DFT results

Mo(acac)3 adsorbed on Mo(110) precovered with 3.4 C2H5 per nm², 1.75 nm² cell, acac: acetylacetonate; rev-vdW-DF2; shortest Mo_ads–Mo_surf distance: 2.59 Å; shortest adsorbate-to-substrate C–Mo bond distance: 2.24 Å; shortest adsorbate-to-substrate H–Mo bond distance: 2.02 Å; shortest adsorbate-to-substrate O–Mo bond distance: 2.10 Å; maximum C-C bond length within the adsorbate: 1.52 Å; maximum Mo-O bond length within the adsorbate: 2.14 Å